First-principles data

Au-Ag-Sn compound Au4AgSn3 (space group Pmm2), uniaxial strain ε = +2% along [001]
functional: rSCAN
calculated band gap: 0.00 eV

Ag2HgCl3I (space group P1)
functional: DFT-LDA
formation energy: -0.57 eV/atom

V2H (space group I41/amd)
functional: DFT (r2SCAN)
density of states within about 0.4 eV of the Fermi level: 0.685 states/eV per atom

lanthanum palladium gallium silicide (LaPdGa2Si) (space group Imm2)
functional: PET-OMat-S (machine-learned potential)
bulk modulus: 91 GPa